Within r2SCAN on r2SCAN+rVV10 geometries, a surface Zr atom (bonded to 6 O, and to Cl of the adsorbate; 1.3 Å below the adsorbate-free surface's top heavy atom; one of 4 alike) beside reacted Si2Cl6 (split into Cl4Si2 (on O and Zr) and 2 × Cl (on Zr)) on pristine (-111) facet of m-ZrO2 (coverage 0.75 per nm²) (remark: other products may be lower) is found to have a Bader effective charge of zirconium in the ground state of 2.62 e, a QTAIM charge of Zr in the presence of the core hole, including the hole's charge of 2.65 e and a spread of the Zr 3d5/2 initial-state shifts across like atoms (highest minus lowest) of 0.44 eV.